- ordered InP0.8As0.2 (space group Imm2): SCAN calculated lowest direct band-gap energy E_dir 0.496 eV
- HfSnO4 (space group P21212): DFT (r2SCAN) (remark: doubtful: the cells may differ in a second way, such as a distortion that only some of them made, so their differences needn't come from the stated change) calculated lowest direct band-gap energy E_dir 3.789 eV